Calculated properties

[r2SCAN+rVV10] free-standing (101) slab of polar orthorhombic (Pca21) HfO2 with 8 cation layers, polar axis c, at -3% biaxial strain, bare, faces named by its polarization as cut (remark: not checked against measurements; the film left that phase as it relaxed, and what it became depends on the search): d_7,8 (cation layers numbered from the P+ surface) = 1.849 Å
[r2SCAN+rVV10] unsupported (011) nanosheet comprising 8 cationic layers of m-Hf0.5Zr0.5O2 (P21/c), Hf and Zr in alternate planes, with 3 × (O replaced by 2 F) on each face per 38 Å² cell (remark: not checked against measurements): d_7,8 (cation layers numbered from the higher-E_vac surface) = 1.696 Å